DFT results

crystal, space group, case, theory, remark, net spin moment [μB per atom], experimental value
Fe₄Ni, C2/m, (100)-plane biaxial strain: +3%, r2SCAN, -, 2.4, unstrained Fe0.8Ni0.2 (alloy): saturation moment per atom = 2.22 μB
SrInVO₄, I4mm, P = 7.5 GPa, r2SCAN, "doubtful: the cells may be in different spin or electronic states, so their differences needn't come from the stated change", 0.2, -
MnNiAg₂, P4/mmm, -, LDA, -, 1.0, -
Co₂SO₆, P4₂/mnm, -, PBE+U, -, 0.0, -
Ge₂VPS₅, P3m1, -, LDA, -, 0.2, -
rhombohedral LaFeO₃, -, -, HSE06, -, 0.0, "LaFeO3 (orthorhombic perovskite, Pnma): saturation moment per atom = 0.0088 μB (single crystal, in a saturating field, weak ferromagnetic moment of canted antiferromagnet)"
LiGd₄CuO₇, C2/m, -, PBE+U, -, 0.0, -
CrAu4, I4/m, spins alternating (001) planes, PBEsol, -, 0.0, -